- TiMoAs (space group P-62m): r²SCAN DOS at E_F 0.35 per eV per atom
- AlC₂Mn₂Ti (space group P6₃/mmc): r²SCAN DOS at E_F 0.42 per eV per atom
- Hf3V2Ge3 (space group P63/mcm): r²SCAN DOS at E_F 0.38 per eV per atom
- CrGaMn (space group I4mm): r²SCAN DOS at E_F 0.55 per eV per atom
- IrNiTiZn (space group F-43m): r²SCAN DOS at E_F 0.66 per eV per atom
- Au₂BiSi (space group R-3m): r²SCAN DOS at E_F 0.39 per eV per atom
- VFe4Zn (space group F-43m): r²SCAN DOS at E_F 0.33 per eV per atom
- MoGaB (space group Cmcm): r²SCAN DOS at E_F 0.23 per eV per atom
- Ti6MnIn2 (space group P-62m): r²SCAN DOS at E_F 0.34 per eV per atom
- Mn₂Rh₃Ti (space group P4/mmm): r²SCAN DOS at E_F 0.37 per eV per atom
- BaLaPd₂Sn₄ (space group Amm2): r²SCAN DOS at E_F 0.40 per eV per atom
- PdPt₂Ti (space group P4/mmm): r²SCAN DOS at E_F 0.22 per eV per atom
- Pd₅Pt₆Ta (space group Immm): r²SCAN DOS at E_F 1.05 per eV per atom
- Ni₈Sc (space group I4/mmm): r²SCAN DOS at E_F 0.82 per eV per atom
- Cu2Au13 (space group P-1): r²SCAN DOS at E_F 0.26 per eV per atom
- Ga₄Ni₆Y (space group P-6m2): r²SCAN DOS at E_F 0.62 per eV per atom